First-principles data

## gaseous Y(MeCp), name: (methylcyclopentadienyl)yttrium
binary-encounter-Bethe (BEB) theory on G0W0 levels//ωB97X-D3(BJ) results
remark: not checked against measurements; a ground state's spin is unsure
electron-impact ionization rate constant (Maxwellian EEDF, Te = 2 eV): 5.8e-15 m³/s
electron-impact ionization rate constant (Maxwellian EEDF, Te = 3 eV): 2.1e-14 m³/s
electron-impact ionization rate constant (Maxwellian EEDF, Te = 5 eV): 6.9e-14 m³/s
electron-impact ionization rate constant (Maxwellian EEDF, Te = 10 eV): 2.2e-13 m³/s

## gaseous Hf(NH3), name: amminehafnium
binary-encounter-Bethe (BEB) theory on G0W0 levels//ωB97X-D3(BJ) results
remark: not checked against measurements
electron-impact ionization rate constant (Maxwellian EEDF, Te = 2 eV): 7.5e-15 m³/s
electron-impact ionization rate constant (Maxwellian EEDF, Te = 3 eV): 2.4e-14 m³/s
electron-impact ionization rate constant (Maxwellian EEDF, Te = 5 eV): 7e-14 m³/s
electron-impact ionization rate constant (Maxwellian EEDF, Te = 10 eV): 1.8e-13 m³/s

## gaseous HfI, name: hafnium monoiodide
binary-encounter-Bethe (BEB) theory on Hartree-Fock orbitals with an ωB97M-V threshold results
remark: not checked against measurements; its ionization threshold is unsure
electron-impact ionization rate constant (Maxwellian EEDF, Te = 2 eV): 1.9e-15 m³/s
electron-impact ionization rate constant (Maxwellian EEDF, Te = 3 eV): 9.3e-15 m³/s

## gaseous Ni(CO)3(OH2), name: aquatricarbonylnickel
binary-encounter-Bethe (BEB) theory on G0W0 levels//ωB97X-D3(BJ) results
remark: not checked against measurements
electron-impact ionization rate constant (Maxwellian EEDF, Te = 2 eV): 6e-16 m³/s
electron-impact ionization rate constant (Maxwellian EEDF, Te = 3 eV): 3.5e-15 m³/s
electron-impact ionization rate constant (Maxwellian EEDF, Te = 5 eV): 1.9e-14 m³/s
electron-impact ionization rate constant (Maxwellian EEDF, Te = 10 eV): 9.5e-14 m³/s

## gaseous BCl2(NH2), name: aminodichloroborane
binary-encounter-Bethe (BEB) theory on G0W0 levels//ωB97X-D3(BJ) results
remark: not checked against measurements
electron-impact ionization rate constant (Maxwellian EEDF, Te = 2 eV): 1.8e-16 m³/s
electron-impact ionization rate constant (Maxwellian EEDF, Te = 3 eV): 1.8e-15 m³/s
electron-impact ionization rate constant (Maxwellian EEDF, Te = 5 eV): 1.3e-14 m³/s
electron-impact ionization rate constant (Maxwellian EEDF, Te = 10 eV): 7.5e-14 m³/s

## gaseous InBr3(NCMe), name: (acetonitrile)tribromoindium
binary-encounter-Bethe (BEB) theory on G0W0 levels//ωB97X-D3(BJ) results
remark: not checked against measurements
electron-impact ionization rate constant (Maxwellian EEDF, Te = 2 eV): 9e-16 m³/s
electron-impact ionization rate constant (Maxwellian EEDF, Te = 3 eV): 6.9e-15 m³/s
electron-impact ionization rate constant (Maxwellian EEDF, Te = 5 eV): 4e-14 m³/s
electron-impact ionization rate constant (Maxwellian EEDF, Te = 10 eV): 1.9e-13 m³/s

## gaseous MgCp(CF3), name: (cyclopentadienyl)(trifluoromethyl)magnesium
binary-encounter-Bethe (BEB) theory on G0W0 levels//ωB97X-D3(BJ) results
remark: not checked against measurements
electron-impact ionization rate constant (Maxwellian EEDF, Te = 2 eV): 4.5e-16 m³/s
electron-impact ionization rate constant (Maxwellian EEDF, Te = 3 eV): 3.5e-15 m³/s
electron-impact ionization rate constant (Maxwellian EEDF, Te = 5 eV): 2.2e-14 m³/s
electron-impact ionization rate constant (Maxwellian EEDF, Te = 10 eV): 1.2e-13 m³/s

## gaseous BCl3(OMe2), name: trichloro(dimethyl ether)boron
binary-encounter-Bethe (BEB) theory on G0W0 levels//ωB97X-D3(BJ) results
remark: not checked against measurements
electron-impact ionization rate constant (Maxwellian EEDF, Te = 2 eV): 3.9e-16 m³/s
electron-impact ionization rate constant (Maxwellian EEDF, Te = 3 eV): 3.6e-15 m³/s
electron-impact ionization rate constant (Maxwellian EEDF, Te = 5 eV): 2.5e-14 m³/s
electron-impact ionization rate constant (Maxwellian EEDF, Te = 10 eV): 1.4e-13 m³/s

## gaseous BCl(NH2)2, name: diaminochloroborane
binary-encounter-Bethe (BEB) theory on G0W0 levels//ωB97X-D3(BJ) results
remark: not checked against measurements
electron-impact ionization rate constant (Maxwellian EEDF, Te = 2 eV): 2.4e-16 m³/s
electron-impact ionization rate constant (Maxwellian EEDF, Te = 3 eV): 2.1e-15 m³/s
electron-impact ionization rate constant (Maxwellian EEDF, Te = 5 eV): 1.4e-14 m³/s
electron-impact ionization rate constant (Maxwellian EEDF, Te = 10 eV): 7.4e-14 m³/s

## gaseous La(NHMe)3, name: tris(methylamido)lanthanum
binary-encounter-Bethe (BEB) theory on Hartree-Fock orbitals with an ωB97M-V threshold results
remark: not checked against measurements
electron-impact ionization rate constant (Maxwellian EEDF, Te = 2 eV): 1.1e-15 m³/s
electron-impact ionization rate constant (Maxwellian EEDF, Te = 3 eV): 6.5e-15 m³/s
electron-impact ionization rate constant (Maxwellian EEDF, Te = 5 eV): 3.5e-14 m³/s
electron-impact ionization rate constant (Maxwellian EEDF, Te = 10 eV): 1.6e-13 m³/s

## gaseous InH2Me, name: dihydrido(methyl)indium
binary-encounter-Bethe (BEB) theory on G0W0 levels//ωB97X-D3(BJ) results
remark: not checked against measurements
electron-impact ionization rate constant (Maxwellian EEDF, Te = 2 eV): 2.7e-16 m³/s
electron-impact ionization rate constant (Maxwellian EEDF, Te = 3 eV): 2.1e-15 m³/s
electron-impact ionization rate constant (Maxwellian EEDF, Te = 5 eV): 1.3e-14 m³/s
electron-impact ionization rate constant (Maxwellian EEDF, Te = 10 eV): 6.4e-14 m³/s

## gaseous AlCl(OSiH3), name: chloro(siloxo)aluminium
binary-encounter-Bethe (BEB) theory on G0W0 levels//ωB97X-D3(BJ) results
remark: not checked against measurements
electron-impact ionization rate constant (Maxwellian EEDF, Te = 2 eV): 3.4e-16 m³/s
electron-impact ionization rate constant (Maxwellian EEDF, Te = 3 eV): 2.7e-15 m³/s
electron-impact ionization rate constant (Maxwellian EEDF, Te = 5 eV): 1.8e-14 m³/s
electron-impact ionization rate constant (Maxwellian EEDF, Te = 10 eV): 9e-14 m³/s

## gaseous Fe(CO)(NO)2, name: carbonyldinitrosyliron
binary-encounter-Bethe (BEB) theory on G0W0 levels//ωB97X-D3(BJ) results
remark: not checked against measurements; spin-contaminated
electron-impact ionization rate constant (Maxwellian EEDF, Te = 2 eV): 4.2e-16 m³/s
electron-impact ionization rate constant (Maxwellian EEDF, Te = 3 eV): 2.7e-15 m³/s
electron-impact ionization rate constant (Maxwellian EEDF, Te = 5 eV): 1.5e-14 m³/s
electron-impact ionization rate constant (Maxwellian EEDF, Te = 10 eV): 7.9e-14 m³/s

## gaseous BH2(NEtMe), name: (ethylmethylamino)borane
binary-encounter-Bethe (BEB) theory on G0W0 levels//ωB97X-D3(BJ) results
remark: not checked against measurements
electron-impact ionization rate constant (Maxwellian EEDF, Te = 2 eV): 2.3e-16 m³/s
electron-impact ionization rate constant (Maxwellian EEDF, Te = 3 eV): 2.2e-15 m³/s
electron-impact ionization rate constant (Maxwellian EEDF, Te = 5 eV): 1.6e-14 m³/s
electron-impact ionization rate constant (Maxwellian EEDF, Te = 10 eV): 9e-14 m³/s

## gaseous Cu(OH)2, name: dihydroxocopper
binary-encounter-Bethe (BEB) theory on Hartree-Fock orbitals with an ωB97M-V threshold results
remark: not checked against measurements; its ionization threshold is unsure
electron-impact ionization rate constant (Maxwellian EEDF, Te = 2 eV): 6.3e-17 m³/s
electron-impact ionization rate constant (Maxwellian EEDF, Te = 3 eV): 6.7e-16 m³/s
electron-impact ionization rate constant (Maxwellian EEDF, Te = 5 eV): 5.4e-15 m³/s

## gaseous B(NH2)(NHtBu)2, name: aminobis(tert-butylamino)borane
binary-encounter-Bethe (BEB) theory on Hartree-Fock orbitals with an ωB97M-V threshold results
remark: not checked against measurements
electron-impact ionization rate constant (Maxwellian EEDF, Te = 2 eV): 6.8e-16 m³/s
electron-impact ionization rate constant (Maxwellian EEDF, Te = 3 eV): 5.1e-15 m³/s
electron-impact ionization rate constant (Maxwellian EEDF, Te = 5 eV): 3.4e-14 m³/s
electron-impact ionization rate constant (Maxwellian EEDF, Te = 10 eV): 1.9e-13 m³/s

## gaseous Ru(dmae)2, name: bis(2-dimethylaminoethoxo)ruthenium
binary-encounter-Bethe (BEB) theory on G0W0 levels//ωB97X-D3(BJ) results
remark: not checked against measurements; a ground state's spin is unsure
electron-impact ionization rate constant (Maxwellian EEDF, Te = 2 eV): 2.8e-15 m³/s
electron-impact ionization rate constant (Maxwellian EEDF, Te = 3 eV): 1.5e-14 m³/s
electron-impact ionization rate constant (Maxwellian EEDF, Te = 5 eV): 7.1e-14 m³/s
electron-impact ionization rate constant (Maxwellian EEDF, Te = 10 eV): 3.1e-13 m³/s

## gaseous Ga(OH)(Me-amd)2, name: bis(N,N'-dimethylacetamidinato)(hydroxo)gallium
binary-encounter-Bethe (BEB) theory on Hartree-Fock orbitals with an ωB97M-V threshold results
remark: not checked against measurements
electron-impact ionization rate constant (Maxwellian EEDF, Te = 2 eV): 1.3e-15 m³/s
electron-impact ionization rate constant (Maxwellian EEDF, Te = 3 eV): 7.7e-15 m³/s
electron-impact ionization rate constant (Maxwellian EEDF, Te = 5 eV): 4.3e-14 m³/s
electron-impact ionization rate constant (Maxwellian EEDF, Te = 10 eV): 2.2e-13 m³/s

## gaseous In(allyl)3, name: tris(allyl)indium
binary-encounter-Bethe (BEB) theory on G0W0 levels//ωB97X-D3(BJ) results
remark: not checked against measurements
electron-impact ionization rate constant (Maxwellian EEDF, Te = 2 eV): 1.3e-15 m³/s
electron-impact ionization rate constant (Maxwellian EEDF, Te = 3 eV): 8.5e-15 m³/s
electron-impact ionization rate constant (Maxwellian EEDF, Te = 5 eV): 4.7e-14 m³/s
electron-impact ionization rate constant (Maxwellian EEDF, Te = 10 eV): 2.2e-13 m³/s

## gaseous MgCp, name: (cyclopentadienyl)magnesium
binary-encounter-Bethe (BEB) theory on G0W0 levels//ωB97X-D3(BJ) results
remark: not checked against measurements
electron-impact ionization rate constant (Maxwellian EEDF, Te = 2 eV): 1.6e-15 m³/s
electron-impact ionization rate constant (Maxwellian EEDF, Te = 3 eV): 8e-15 m³/s
electron-impact ionization rate constant (Maxwellian EEDF, Te = 5 eV): 3.5e-14 m³/s
electron-impact ionization rate constant (Maxwellian EEDF, Te = 10 eV): 1.4e-13 m³/s

## gaseous W(CO)5(PMe3), name: pentacarbonyl(trimethylphosphine)tungsten
binary-encounter-Bethe (BEB) theory on G0W0 levels//ωB97X-D3(BJ) results
remark: not checked against measurements
electron-impact ionization rate constant (Maxwellian EEDF, Te = 2 eV): 1.8e-15 m³/s
electron-impact ionization rate constant (Maxwellian EEDF, Te = 3 eV): 1e-14 m³/s
electron-impact ionization rate constant (Maxwellian EEDF, Te = 5 eV): 5.2e-14 m³/s
electron-impact ionization rate constant (Maxwellian EEDF, Te = 10 eV): 2.4e-13 m³/s

## gaseous PH2(OH), name: hydroxyphosphine
binary-encounter-Bethe (BEB) theory on G0W0 levels//ωB97X-D3(BJ) results
remark: not checked against measurements
electron-impact ionization rate constant (Maxwellian EEDF, Te = 2 eV): 1.7e-16 m³/s
electron-impact ionization rate constant (Maxwellian EEDF, Te = 3 eV): 1.3e-15 m³/s
electron-impact ionization rate constant (Maxwellian EEDF, Te = 5 eV): 8.6e-15 m³/s
electron-impact ionization rate constant (Maxwellian EEDF, Te = 10 eV): 4.4e-14 m³/s

## gaseous SiH2(NMe2)2, name: bis(dimethylamino)silane
binary-encounter-Bethe (BEB) theory on G0W0 levels//ωB97X-D3(BJ) results
remark: not checked against measurements
electron-impact ionization rate constant (Maxwellian EEDF, Te = 2 eV): 6.5e-16 m³/s
electron-impact ionization rate constant (Maxwellian EEDF, Te = 3 eV): 4.7e-15 m³/s
electron-impact ionization rate constant (Maxwellian EEDF, Te = 5 eV): 2.9e-14 m³/s
electron-impact ionization rate constant (Maxwellian EEDF, Te = 10 eV): 1.5e-13 m³/s

## gaseous CF3CH2I, name: 1,1,1-trifluoro-2-iodoethane
binary-encounter-Bethe (BEB) theory on G0W0 levels//ωB97X-D3(BJ) results
remark: not checked against measurements
electron-impact ionization rate constant (Maxwellian EEDF, Te = 2 eV): 3.1e-16 m³/s
electron-impact ionization rate constant (Maxwellian EEDF, Te = 3 eV): 2.4e-15 m³/s
electron-impact ionization rate constant (Maxwellian EEDF, Te = 5 eV): 1.5e-14 m³/s
electron-impact ionization rate constant (Maxwellian EEDF, Te = 10 eV): 7.9e-14 m³/s